First-principles data

Crystal; Space group; Theory; Result
CsCdAuS2; Cmme; r2SCAN+rVV10; "density 6.09 g/cm³; energy above competing phases -28 meV/atom; cohesive energy 3.29 eV/atom"
YPt₅; F-43m; r2SCAN meta-GGA; "density 16.96 g/cm³; energy above competing phases 70 meV/atom; cohesive energy 6.09 eV/atom; states at Fermi level 0.85 per eV per atom"